First-principles data

compound; space group; case; theory; remark; electron affinity (EA) [eV]; experiment
Hg2ZnS3(11-20); P3m1, no. 156; terminated by Hg2ZnS3 over Hg2ZnS3, from the bulk band edges; DFT-r2SCAN; -; 5.35; -
K3SmAs2S8(110); C2/c, no. 15; terminated by a half layer of K over As, from the bulk band edges; DFT-HSE06; 4f levels left out; 3.46; -
aluminum orthovanadate(01-1); P-1, no. 2; terminated by O over 2 O, from the bulk band edges; DFT-HSE06; -; 3.81; -
ZnO; P63mc; (11-20) surface, ending in ZnO over ZnO, from the bulk band edges; DFT-HSE06; -; 4.51; ZnO (wurtzite, P63mc): electron affinity 4.35 eV
nickel gallate(110); Imma, no. 74; terminated by a half layer of Ga over NiGaO4, from the bulk band edges; r²SCAN+U; -; 3.94; -
PtSi3P2(014); P1, no. 1; terminated by PtSi2.5P1.5 (out of PtSi3P2) over PtSi3P2, from the bulk band edges; DFT-r2SCAN; -; 4.31; -
BaAgAsS3(11-1); C2/m, no. 12; terminated by a half layer of S over As, from the bulk band edges; DFT-HSE06; -; 4.61; -
Ag3FeF8(010); P1, no. 1; terminated by F over AgF, from the bulk band edges; DFT-HSE06; -; 7.19; -
ordered Mg0.75Zn0.25O(111); P4/mmm, no. 123; terminated by MgO over MgO and MgO, from the bulk band edges; DFT-r2SCAN; -; 1.27; -
strontium zinc niobate(01-11); P-3m1, no. 164; terminated by ZnNb2O6 over Sr3O3, from the bulk band edges; DFT-HSE06; -; 2.58; -
ZnSbAsO6; P-31c; (0001) surface, ending in half a plane of Zn over 3 O, from the bulk band edges; DFT-HSE06; -; 5.06; -
Ag2HgSiSe4(103); I-42m, no. 121; terminated by Ag over Se, from the bulk band edges; DFT-HSE06; -; 4.97; -
yttrium pentaphosphide(10-1); P2_1/m, no. 11; terminated by P over YP2, from the bulk band edges; DFT-HSE06; -; 4.57; -
BaMoF6(1-10); P-1, no. 2; terminated by F over F and F, from the bulk band edges; DFT-HSE06; -; 4.86; -
α-Si3N4; P31c; (11-20) surface, ending in half a plane of N over Si, from the bulk band edges; DFT-r2SCAN; -; 2.88; Si3N4 (amorphous): electron affinity 2.1 eV
MgSc2O4; Fd-3m; (111) surface, ending in half a plane of Sc over Mg, from the bulk band edges; DFT-HSE06; -; -0.50; -